Computed values

compound; symmetry; case; functional; calculated Kane parameter Ep for the transition across the lowest direct bandgap [eV]
Hg2MoO4; P2/c; -; r²SCAN; 1.41
GaAlSb2; I-42d; -; r²SCAN+rVV10; 8.68
Zn4Ga2Te5; No. 141; gap: HSE06, wavelength: 918, thickness: 500; r²SCAN+rVV10; 1.40
Ga2SnSe3; P63mc; -; r²SCAN+rVV10; 2.44
Lu2ZnS4; No. 227; -; r²SCAN+rVV10; 0.53
orthorhombic GeS; Pnma; -; r²SCAN+D4; 0.16
Rb3Ba2WReSiO12; P-1; gap: HSE06, wavelength: 589, thickness: 500; r²SCAN; 0.00
Ti9Sn4O26; No. 12; gap: HSE06, wavelength: 589, thickness: 500; r²SCAN; 0.00
GaAl5Te9; No. 8; gap: HSE06, wavelength: 589, thickness: 500; r²SCAN; 0.06
ordered KTe0.5Se0.5; No. 62; -; r²SCAN; 0.00
Ga2Ge2TeSe; R3m; -; r²SCAN+D4; 2.50
Ga5As5H5IBr4; Cm; -; r²SCAN+rVV10; 7.31
LuBi3O6; No. 206; -; r²SCAN; 0.53
Li6Zn2In4Ga8Se12S5; No. 164; -; r²SCAN; 1.66
potassium diselenide; No. 189; -; r²SCAN+rVV10; 0.11
ordered Ga0.25Al1.75Te3; No. 6; -; r²SCAN+rVV10; 0.07